{"compound": "SiGe", "space_group": "P63mc", "system": "Pb substituting for Ge (site 1 of 2), 1 in 16", "method": "PBEsol", "substitution energy [eV]": 1.26}
{"compound": "AlB2-type ZrB2", "system": "O_B center, 1 out of 16", "method": "SevenNet-0 (machine-learned potential)", "substitution energy [eV]": 0.38}
{"compound": "Ta3WMo3", "space_group": "R3m", "system": "Sc substituting for Ta (site 3 of 3), under -2.25% of biaxial strain in the (0001) plane, 1 in 12", "method": "PET-OMAD-S (machine-learned potential)", "substitution energy [eV]": 0.74}
{"compound": "θ-CuGa2", "system": "Ni_Cu center, 1 out of 8", "method": "PET-OMat-S (machine-learned potential)", "substitution energy [eV]": -0.75}
{"compound": "kieserite-type MgH2SeO5", "space_group": "C2/c", "system": "S substituting for Se, 1 in 4", "method": "PET-MAD-S 1.6+D3(BJ) (machine-learned potential)", "substitution energy [eV]": -3.51}
{"compound": "ordered In0.5AlGa0.5O3", "space_group": "R3, rhombohedral", "system": "Sn_In center, 1 out of 4", "method": "MACE-MPA-0 (machine-learned potential)", "substitution energy [eV]": 0.68}
{"compound": "TaSi2", "space_group": "P3212", "system": "As substituting for Si, 1 in 18", "method": "PBE", "remark": "doubtful: it includes the strain energy of another functional's geometry", "substitution energy [eV]": 0.65}
{"compound": "beta-AlF3", "system": "Sn_Al center (site 1 of 2), 1 out of 6", "method": "PW91", "remark": "doubtful: it includes the strain energy of another functional's geometry", "substitution energy [eV]": 6.31}
{"compound": "rock-salt PbTe", "system": "As_Te center, 1 out of 16", "method": "MACE-MPA-0 (machine-learned potential)", "substitution energy [eV]": 1.30}
{"compound": "InGa3Te4", "space_group": "P3m1", "system": "Sn substituting for In, 1 in 4", "method": "PBE+D3(BJ)", "substitution energy [eV]": 0.70}
{"compound": "Si2CGe", "space_group": "P6_3mc, hexagonal", "system": "N_C center, 1 out of 8", "method": "PET-OMAD-S (machine-learned potential)", "remark": "doubtful: the cell isn't fully relaxed", "substitution energy [eV]": -0.06}
{"compound": "ordered Ga2.5Al0.5N2As", "space_group": "P3m1, trigonal", "system": "O_N center (site 2 of 4), 1 out of 12", "method": "BLYP+D3", "remark": "doubtful: it includes the strain energy of another functional's geometry", "substitution energy [eV]": -1.22}
{"compound": "Si3CGe2", "space_group": "P3m1, trigonal", "system": "N_C center, biaxially strained by +2.25% in the ordered crystal's own (0001) plane, 1 out of 4", "method": "PET-OMAD-S (machine-learned potential)", "substitution energy [eV]": -1.79}
{"compound": "ThTiB4", "space_group": "Cmmm, orthorhombic", "system": "Lu_Th center, 1 out of 4", "method": "r2SCAN", "substitution energy [eV]": 0.12}
{"compound": "HfTa2C3", "space_group": "Immm, orthorhombic", "system": "B_C center (site 1 of 2), in-plane biaxial strain of -1.5%, (001) orientation (pseudocubic {110}), 1-in-15 substitution", "method": "PET-OMat-S (machine-learned potential)", "substitution energy [eV]": 0.47}
{"compound": "TiMo", "space_group": "Pm-3m", "system": "Ta substituting for Mo, 1 in 16", "method": "WC", "remark": "doubtful: it includes the strain energy of another functional's geometry", "substitution energy [eV]": 0.25}
{"compound": "zinc-blende GaN", "space_group": "F-43m, cubic", "system": "Pb_Ga center, 1 out of 27", "method": "MACE-MPA-0+D3(BJ) (machine-learned potential)", "substitution energy [eV]": 3.72}
{"compound": "Al7P2As2Sb3", "space_group": "Cm, monoclinic", "system": "Se_As center (site 1 of 2), 1 out of 6", "method": "PBE", "remark": "doubtful: it includes the strain energy of another functional's geometry", "substitution energy [eV]": 0.31}
{"compound": "TaCo2", "space_group": "Fd-3m, cubic", "system": "Au_Co center, 1 out of 16", "method": "PBEsol", "substitution energy [eV]": 1.19}
{"compound": "Mo4S2Se5Te", "space_group": "P3m1", "system": "P substituting for S (site 1 of 2), 1 in 6", "method": "PBE+D3(BJ)", "substitution energy [eV]": 1.47}
{"compound": "ordered Ga0.25Al0.75P0.25As0.75", "space_group": "R3m, rhombohedral", "system": "In_Ga center, 1 out of 4", "method": "SevenNet-l3i5 (machine-learned potential)", "substitution energy [eV]": 0.31}
{"compound": "SbNbS4", "space_group": "P-6m2, hexagonal", "system": "Br_S center (next to 3 Sb), 1 out of 16", "method": "PBE+D3(BJ)", "substitution energy [eV]": -0.78}
{"compound": "SnGeSiN4", "space_group": "Cc, monoclinic", "system": "In_Sn center, 1 out of 4", "method": "PET-OMat-S+D3(BJ) (machine-learned potential)", "substitution energy [eV]": 1.17}
{"compound": "fcc Cu", "system": "Mn_Cu center, 1 out of 27", "method": "PBE", "remark": "doubtful: it includes the strain energy of another functional's geometry", "substitution energy [eV]": 0.37}